Calculated properties

Pt3Fe deposited on amorphous ZrO2 | r²SCAN with HSE06 band edges (remark: a learned potential made the glass; doubtful) | hole barrier 2.981 eV
Ta3Ni deposited on amorphous SiO2 | r2SCAN meta-GGA (remark: a learned potential made the glass) | effective work function 4.118 eV | work function of the parted electrode 4.079 eV
Si2N2O (110) [Cmc21] on top of MgTa2O6 (101) [P42/mnm] | r²SCAN+rVV10 | work of separation 2.33 J/m² | shortest distance across 1.62 Å | interface dipole 0.60 eV
3C-SiC (001) covered by Au3Cu | r2SCAN meta-GGA | interface energy 0.96 J/m²